First-principles data

Q: What does AFQMC on cohesion (with the RPA's size correction) give for K3Ag3As2 (potassium silver arsenide) in R-3m, rhombohedral?
A: The atomisation energy per atom calculated with AFQMC is 2.51 eV atom⁻¹ and the correlation share of E_coh is 59 %.

Q: What does DFT (r2SCAN) give for V5CrGa3N3 (vanadium chromium gallium nitride) in P31m, trigonal?
A: The formation energy is -0.79 eV atom⁻¹.

Task: estimate the DFT (r2SCAN) result for intermetallic CrRu2Rh2 in I4/mmm, tetragonal.
Answer: largest local moment 2.68 μ_B, μ_0M_s 0.00 T, absolute value of the spin polarization at EF 0.00 % and energy of the lowest non-ferromagnetic order relative to the ferromagnetic state -286 meV per magnetic atom

Q: What does DFT (r2SCAN) give for Zr5W6B6 (zirconium tungsten boride) in P21/m, monoclinic (no spin)?
A: The V/N is 13.7 Å³ per atom.

Q: What does r2SCAN+U give for NiPd2O5 (nickel palladium oxide) in P-3, trigonal?
A: The formation energy is -0.71 eV atom⁻¹.

Task: estimate the r2SCAN+U result for Mo2O3 in Pbcn.
Answer: bulk elastic modulus 210 GPa

Task: estimate the hybrid DFT (HSE06) result for Rh(NO3)3 in R-3c, rhombohedral.
Answer: calculated bandgap 3.68 eV

Q: What does PBEsol+DMFT at 600 K, paramagnetic give for Mg3CrTi2N6 in P2/c (double counting: following, bands: pbesol, kelvin: 600)?
A: The PM-state E_gap (DMFT) is 0.0 eV, the DMFT mass enhancement is 3.34, the Sommerfeld coefficient γ per formula unit from DMFT is 19.9 mJ/(mol K²), the largest screened local moment along one axis from paramagnetic DMFT is 1.67 μ_B and the maximum DMFT instantaneous local moment √⟨m_z²⟩ is 2.37 μ_B.